{"compound": "β-Si₃N₄(0001) slab terminated by 6.0 NH₂ and 6.0 NH per square nanometer of surface", "system": "surface N atom (bonded to 2 H and Si, and to S of the adsorbate; donating an H bond to N; level with the adsorbate-free surface's top heavy atom) beside adsorbed atomic S, surface coverage 0.67 nm⁻²", "method": "PBEsol ΔSCF on r2SCAN+rVV10 geometries", "remark": "its lab check passed, but had no case like this; at best metastable, as a reacted form is lower", "N 1s core-electron binding energy (CEBE) from the adsorbate-free substrate's vacuum level on a scale anchored to one measured line [eV]": 404.00, "binding energy offset of the nitrogen 1s photoemission peak from the substrate's own peak [eV]": 3.45}
{"compound": "silanol-terminated SiO₂ (α-cristobalite, (101) face) with 4.9 single ≡Si–OH sites per nm²", "system": "C atom (in C6H15HfN2; bonded to 3 H and C; 4.1 Å above the adsorbate-free surface's top heavy atom) of the adsorbed product of the step O-Hf(NEtMe)3* → O-Hf(NEtMe)(NMeCHMe)* + HNEtMe (earlier: Hf(NEtMe)4 binds at O-H and loses NEtMe as HNEtMe), surface coverage 0.61 nm⁻²", "method": "r2SCAN ΔSCF on r2SCAN+rVV10 geometries", "remark": "not checked against measurements; the product may have lower forms", "C 1s core-level shift vs. C bound to 3 H and another C in gas-phase TEMAH [eV]": -0.16, "initial-state part of the C 1s shift (relative to C bonded to 3 H and C in gaseous Hf(NEtMe)4) [eV]": 0.26, "final-state (screening) part of the C 1s shift (relative to C bonded to 3 H and C in gaseous Hf(NEtMe)4) [eV]": -0.42}
{"compound": "Sc-doped wurtzite GaN with Sc on 16.7% of cation sites, confined to alternate (0001) planes", "system": "unstrained Ga₄₀Sc₈N₄₈ supercell", "method": "HSE06", "remark": "not checked against measurements", "thickness coupling coefficient kt² [%]": 3.4}
{"compound": "the gas-phase protolysis TiBr4 + HCOOH → Ti(HCOO)Br3 + HBr", "method": "PBE0-D3(BJ) on a saddle from the learned potential OrbMol-v2", "remark": "not checked against measurements; DFT didn't confirm this saddle", "singlet TS electronic energy with respect to the isolated reactants [kJ mol⁻¹]": 22.2}
{"compound": "the gas-phase dissociative electron attachment e⁻ + SiH3(iPr) → SiH3⁻ + iPr", "method": "PBE0-D3(BJ)//ωB97X-D3(BJ)", "remark": "not checked against measurements", "thermochemical reaction threshold ΔE(0 K) [eV]": 1.92}
{"compound": "bare ruthenium(0001)", "system": "reaction RuO4 → RuO4* (between the inhibitors) at a full inhibitor layer of ethanethiol (bound by EtSH → C2H5S* + ½ H2; 6.3 per nm²), 10 Pa gas pressure, 1.57 nm² cell", "method": "transition-state theory on r2SCAN+rVV10", "remark": "not checked against measurements; each molecule is taken to wait as the bound ion; from a constrained structure, not a true saddle; the adsorbed precursor is ionized, so this holds only at about one per cell; the inhibitors move aside, over an unknown barrier; the top may be a constrained point on the way into the layer; with estimated vibrations", "log10(net TOF / s⁻¹) at 150 °C, without competing reactions": -0.2, "log10(net TOF / s⁻¹) at 250 °C, without competing reactions": 2.0, "log10(net TOF / s⁻¹) at 350 °C, without competing reactions": 3.1}
{"compound": "HfO₂ (amorphous, 6.7 surface OH per nm²)", "system": "F atom (bonded to W, and to Hf of the surface) of intact adsorbed WF6, surface coverage 0.84 nm⁻²", "method": "HSE06 ΔSCF on r2SCAN+rVV10 geometries", "remark": "not checked against measurements; one small patch, and a learned potential made the glass; partly dissociated, with a bond stretched by over 18%; a bond of the surface opens", "F 1s binding energy shift relative to F bonded to W in gas-phase WF₆ [eV]": -4.09}
{"compound": "low-density non-crystalline InGaZnO₄ (mass density 5.53 g/cm³)", "system": "O atom (neighbours Ga at 1.83 Å (which has 4 O), Ga at 1.92 Å (4 O), In at 2.06 Å (5 O); 1.38 Å from the defect) at an O vacancy (charge +2; the missing O was bonded to 1 In, 2 Ga and 1 Zn; nearest metals Ga at 2.1 Å, Ga at 2.2 Å, In at 2.5 Å, Zn at 2.8 Å and Ga at 3.7 Å)", "method": "HSE06 on r2SCAN geometries", "remark": "such values missed their lab check; a learned potential made the glass", "¹⁷O quadrupolar coupling constant C_Q [MHz]": 4.90, "asymmetry parameter η of the electric field gradient tensor": 0.15}
{"compound": "CH3O adsorbed on Mo(321)", "method": "RPBE//rev-vdW-DF2", "remark": "the same calculation in rev-vdW-DF2 missed its lab check", "formation energy (gas-phase references: CH₄, H₂O, H₂) [eV]": -0.17}
{"compound": "slab model of the tetragonal Hf₀.₅Zr₀.₅O₂ (101) surface (P42/nmc, free-standing, 5 cation layers)", "system": "Miller indices referred to a 3.6 × 3.6 × 5.2 Å cell, alternating Hf and Zr planes, 2 O each replaced by 2 F per surface per 45 Å² cell", "method": "r2SCAN+rVV10", "remark": "not checked against measurements", "deviation of the cation interplanar spacing d_1,2 from its bulk value (planes indexed from the higher-vacuum-level surface) [%]": 3.0, "deviation of the cation interplanar spacing d_2,3 from its bulk value (planes indexed from the higher-vacuum-level surface) [%]": 1.2, "deviation of the cation interplanar spacing d_3,4 from its bulk value (planes indexed from the higher-vacuum-level surface) [%]": 1.2, "deviation of the cation interplanar spacing d_4,5 from its bulk value (planes indexed from the higher-vacuum-level surface) [%]": 2.5}
{"compound": "CoSi₂(111) without adsorbates, its outer trilayer consisting of one Co plane between two Si planes", "system": "surface Si atom (bonded to 3 Co, and to O of the adsorbate; 0.1 Å above the adsorbate-free surface's top heavy atom) beside intact adsorbed SiMe3(OMe), surface coverage 0.91 nm⁻²", "method": "r2SCAN ΔSCF on r2SCAN+rVV10 geometries", "remark": "its lab check passed, but had no case like this", "Si 2p3/2 binding energy (referenced to the Fermi level, calibrated to one measured line) [eV]": 99.52, "binding energy offset of the silicon 2p3/2 photoemission peak from the substrate's own peak [eV]": 0.13, "Si 2p3/2 CLS in the initial-state approximation, relative to the substrate peak [eV]": 0.31, "final-state (screening) contribution to the Si 2p3/2 binding energy shift from the substrate line [eV]": -0.18}
{"compound": "an isolated pair of neutral C and Se atoms", "system": "lowest electronic state found, relative to the separate atoms", "method": "scalar-relativistic MP2", "remark": "not checked against measurements", "energy relative to the separated atoms at R = 0.9 Å [eV]": 55.91, "energy relative to the separated atoms at R = 1 Å [eV]": 31.08, "energy relative to the separated atoms at R = 1.1 Å [eV]": 15.19, "energy relative to the separated atoms at R = 1.2 Å [eV]": 5.331, "energy relative to the separated atoms at R = 1.3 Å [eV]": -0.561, "energy relative to the separated atoms at R = 1.4 Å [eV]": -3.904}